ErPdSb (P63mc) by r2SCAN → density ρ 9.95 g cm⁻³, signed distance to the hull of all other phases (positive above) 72 meV atom⁻¹, density of states at the Fermi level 0.08 per eV per atom
Nb3O6Tl (R-3) by r2SCAN+rVV10 → density ρ 6.08 g cm⁻³, signed distance to the hull of all other phases (positive above) 174 meV atom⁻¹, cohesive energy of the solid 6.36 eV atom⁻¹
BaI6Mg2 (P-31m) by r2SCAN → density ρ 4.22 g cm⁻³, cohesive energy of the solid 2.91 eV atom⁻¹
GaMg3O48P16V4 (P2) by r2SCAN+U → density ρ 3.02 g cm⁻³